First-principles data

compound  symmetry  method  lowest zone-centre optic mode frequency (negative when imaginary) [cm⁻¹]
monoclinic Cu2InAlO4 (copper indium aluminum oxide)  P2/m, no. 10  PBE  58.15